Calculated properties

GFN1-xTB (tight binding) predicts that Be5Se2Te3 (I-4m2, no. 119) has a Hill shear modulus of 60.85 GPa, a polycrystalline Young's modulus (Hill) of 147.8 GPa, an elastic tensor component C11 of 177.9 GPa, an elastic tensor component C12 of 23.41 GPa, an elastic tensor component C13 of 57.96 GPa and an elastic tensor component C33 of 142.7 GPa.
PET-OMat-S (machine-learned potential) predicts that HfZrSnC (P-3m1, no. 164) has a Hill shear modulus of 81.28 GPa, a polycrystalline Young's modulus (Hill) of 202.3 GPa, an elastic tensor component C11 of 231.2 GPa, an elastic tensor component C12 of 81.94 GPa, an elastic tensor component C13 of 79.57 GPa and an elastic tensor component C33 of 244.1 GPa.
MACE-MPA-0+D3(BJ) (machine-learned potential) predicts that TiSn2S3Se3 (R3, no. 146) has a Hill shear modulus of 17.50 GPa, a polycrystalline Young's modulus (Hill) of 43.61 GPa, an elastic tensor component C11 of 99.90 GPa, an elastic tensor component C12 of 36.19 GPa, an elastic tensor component C13 of 14.00 GPa and an elastic tensor component C33 of 19.12 GPa.
r²SCAN predicts that zinc-blende BeS (F-43m) has a Hill shear modulus of 69.09 GPa, a polycrystalline Young's modulus (Hill) of 167.6 GPa, an elastic tensor component C11 of 163.5 GPa, an elastic tensor component C12 of 64.28 GPa and an elastic tensor component C44 of 86.24 GPa.
MACE-MPA-0 (machine-learned potential) predicts that BaIrNiAu (R3m, no. 160) has a Hill shear modulus of 26.65 GPa, a polycrystalline Young's modulus (Hill) of 70.88 GPa, an elastic tensor component C11 of 154.4 GPa, an elastic tensor component C12 of 59.18 GPa, an elastic tensor component C13 of 28.33 GPa and an elastic tensor component C33 of 105.3 GPa.
PET-OMAD-S (machine-learned potential) predicts that MgCdHgTe3 (P-4m2, no. 115) has a Hill shear modulus of 10.25 GPa, a polycrystalline Young's modulus (Hill) of 28.20 GPa, an elastic tensor component C11 of 55.60 GPa, an elastic tensor component C12 of 24.12 GPa, an elastic tensor component C13 of 33.80 GPa and an elastic tensor component C33 of 44.57 GPa.
GFN1-xTB (tight binding) gives InGa4As5 (I-4m2, no. 119) a Hill shear modulus of 25.51 GPa, a polycrystalline Young's modulus (Hill) of 66.91 GPa, an elastic tensor component C11 of 99.19 GPa, an elastic tensor component C12 of 30.76 GPa, an elastic tensor component C13 of 47.05 GPa and an elastic tensor component C33 of 83.65 GPa.
PET-MAD-S 1.6 (machine-learned potential) predicts that TiPd2Sn (I4/mmm, no. 139) has a Hill shear modulus of 31.96 GPa, a polycrystalline Young's modulus (Hill) of 88.91 GPa, an elastic tensor component C11 of 185.2 GPa, an elastic tensor component C12 of 89.14 GPa, an elastic tensor component C13 of 128.4 GPa and an elastic tensor component C33 of 161.5 GPa.
rigid-ion Morse (force field) predicts that Sr4SiGeO8 (F222, no. 22) has a Hill shear modulus of 25.93 GPa, a polycrystalline Young's modulus (Hill) of 68.98 GPa, a highest Gamma-point phonon wavenumber of the calculated cell of 880.0 cm^-1, a Poisson's ratio νH in the Hill approximation of 0.330, a longitudinal sound velocity vl (polycrystalline) of 4.905 km s⁻¹ and a shear sound speed (polycrystalline) of 2.469 km s⁻¹.
GGA-PBEsol predicts that Cd3ZnTe4 (P-4m2, no. 115) has a Hill shear modulus of 16.08 GPa, a polycrystalline Young's modulus (Hill) of 42.97 GPa, an elastic tensor component C11 of 68.99 GPa, an elastic tensor component C12 of 24.54 GPa and an elastic tensor component C13 of 37.13 GPa.
PET-OMat-S (machine-learned potential) gives Mg2Zn4Se5Te (P3m1, no. 156) a Hill shear modulus of 19.87 GPa, a polycrystalline Young's modulus (Hill) of 52.44 GPa, an elastic tensor component C11 of 77.73 GPa, an elastic tensor component C12 of 37.15 GPa, an elastic tensor component C13 of 29.04 GPa and an elastic tensor component C33 of 89.92 GPa.
MACE-MPA-0 (machine-learned potential) predicts that Hf2WPt (Fm-3m, no. 225) has a Hill shear modulus of 87.78 GPa, a polycrystalline Young's modulus (Hill) of 230.6 GPa, an elastic tensor component C11 of 288.2 GPa, an elastic tensor component C12 of 165.3 GPa, an elastic tensor component C44 of 111.5 GPa and a Poisson's ratio νH in the Hill approximation of 0.314.
GGA-PBEsol predicts that CsCd2GaSe4 (I-42m, no. 121) has a Hill shear modulus of 6.09 GPa, a polycrystalline Young's modulus (Hill) of 17.28 GPa, a highest Gamma-point phonon wavenumber of the calculated cell of 247.0 cm^-1, a Poisson's ratio νH in the Hill approximation of 0.418, a longitudinal sound velocity vl (polycrystalline) of 2.836 km s⁻¹ and a shear sound speed (polycrystalline) of 1.066 km s⁻¹.
PET-OMAD-S (machine-learned potential) gives Ca6SeTeS4 (C2) a Hill shear modulus of 34.92 GPa, a polycrystalline Young's modulus (Hill) of 86.04 GPa, a highest Gamma-point phonon wavenumber of the calculated cell of 267.4 cm^-1, a ΔE_mix vs. C2/m Ca6SeTe5 and C2/m Ca6SeS5 of 28.94 meV per atom, a Poisson's ratio νH in the Hill approximation of 0.232 and a longitudinal sound velocity vl (polycrystalline) of 5.521 km s⁻¹.
GGA-PBEsol gives Ca3NF3 (P2_1/m, no. 11) a Hill shear modulus of 38.83 GPa, a polycrystalline Young's modulus (Hill) of 97.05 GPa, a Poisson's ratio νH in the Hill approximation of 0.250, a longitudinal sound velocity vl (polycrystalline) of 6.194 km s⁻¹ and a shear sound speed (polycrystalline) of 3.578 km s⁻¹.
PET-OMAD-S (machine-learned potential) gives Ca4Ir2PdPtZn2 (Cm, no. 8) a Hill shear modulus of 37.20 GPa, a polycrystalline Young's modulus (Hill) of 97.83 GPa, a highest Gamma-point phonon wavenumber of the calculated cell of 241.1 cm^-1, a ΔE_mix vs. Imm2 Ca2IrPdZn and Imm2 Ca2IrPtZn of 0.467 meV per atom, a Poisson's ratio νH in the Hill approximation of 0.315 and a longitudinal sound velocity vl (polycrystalline) of 4.127 km s⁻¹.